rhombohedral Ta$_{7}$Cr in R$\bar{3}$m | DFT (r2SCAN) | sizes of spin moments (with spin-orbit coupling, Cr): 2.66 μB